crystal, symmetry, system, theory, remark, result
tetragonal InO, I4/mmm, (100) face, r2SCAN meta-GGA, -, surface energy 0.77 J/m2
trigonal Ta2V4O9, P-3c1, -, "HSE06, on the structure from r2SCAN+U, of the electrons alone, at long wavelengths", -, refractive index 2.592; birefringence 0.250
trigonal SrI2·6H2O, P321, (11-21) face, r2SCAN+rVV10, -, surface energy 0.24 J/m2
wurtzite BeTe, P63mc, -, TASK, -, "excess of the minimum direct energy gap over Eg (DFT, TASK functional) 0.62 eV"
Cu2ScO4, C2/c, -, Boltzmann equation in r2SCAN+U, without scattering by spins, "ratio of maximum to minimum directional lattice thermal conductivity at 300 K from the Boltzmann transport equation with r2SCAN+U 1.39; lattice thermal conductivity along the least conductive direction at 300 K (BTE, r2SCAN+U) 11.42 W m-1 K-1; directionally averaged κL at 300 K (BTE, r2SCAN+U) 13.24 W m-1 K-1"
hexagonal SrBrF3, P-6m2, -, PBE0, -, calculated E_gap 4.86 eV
rhombohedral NiGeO3, R-3, temperature: 300, Boltzmann equation in r2SCAN+U, -, average phonon linewidth-to-frequency ratio at 300 K from the Boltzmann transport equation with r2SCAN+U 1.24 %; off-diagonal share of the phonon thermal conductivity at 300 K in an r2SCAN+U BTE calculation 1.69 %
trigonal GaAlSi2Se2, P-3m1, -, r2SCAN+D4, -, formation energy -0.51 eV/atom
trigonal BiMgSeI3, P3m1, -, r2SCAN+rVV10, -, total magnetic moment per atom 0.00 μB/atom
cubic NaCdSb, P-43m, -, r2SCAN meta-GGA, -, formation energy -0.41 eV/atom
monoclinic Pb2Re2O9, C2/c, -, HSE06 hybrid DFT, -, calculated E_gap 3.95 eV
cubic LiPtAl2, Fm-3m, (331) face, r2SCAN meta-GGA, -, work function 3.72 eV